First-principles data

TiNbN<sub>2</sub> (space group #123) by DFT-PBE -> volume 10.2 Å³ per atom
La5Bi3 (space group P63/mcm) by PET-OMAD-S (machine-learned potential) -> volume 33.2 Å³ per atom
Li2VGaO4 (space group P2/m) by DFT-PBE -> volume 9.2 Å³ per atom
CrTiNbN<sub>3</sub> (space group #156), -3% biaxial strain in the (0001) plane by DFT-PBEsol -> volume 9.1 Å³ per atom
Si<sub>2</sub>CO<sub>6</sub> (space group #5) by MACE-MPA-0 (machine-learned potential) -> volume 10.7 Å³ per atom
ZnBa<sub>2</sub>Ca<sub>2</sub>Pd<sub>3</sub>O<sub>8</sub> (space group #123) by DFT-PBEsol -> volume 15.4 Å³ per atom
Sn7C (space group P-43m) by DFT-r2SCAN -> volume 29.7 Å³ per atom
NbRu<sub>3</sub>O<sub>8</sub> (space group #148), -3.6% uniaxial strain along [1-100] by GFN1-xTB (tight binding) -> volume 9.8 Å³ per atom